First-principles data

monoclinic alumina (100)/cubic zinc chromite (100)
functional: r²SCAN+rVV10 with HSE06 band edges
VBO (Al₂O₃ − ZnCr₂O₄): 0.677 eV
CBO (Al₂O₃ − ZnCr₂O₄): 3.06 eV